ordered ZnSe₀.₂₅S₀.₇₅ in P4̄3m | B1WC (remark: doubtful: it includes the strain energy of another functional's geometry) | energy of mixing ΔE_mix (reference states: ZnS and ZnSe, both in space group F4̄3m) 7.611 meV per atom